r2SCAN run on (100) P1 S1 Th1 surface (space group #129), a half layer of P1 S1 Th1 termination above P1 S1 Th1 finished: surface energy = 1.02 J/m²
r2SCAN run on (103) La2 O1 Sn2 Y2 surface (space group #139), a half layer of Y termination above La finished: surface energy = 1.12 J/m²
r²SCAN+rVV10 run on (10-1) Ca1 Sr5 Te6 surface (space group #12), Ca1 Sr5 Te6 termination above Ca1 Sr5 Te6 finished: surface energy = 0.43 J/m²
r2SCAN run on (010) Br1 Lu1 Mo1 O4 surface (space group #2), OBr termination above LuO finished: surface energy = 0.39 J/m²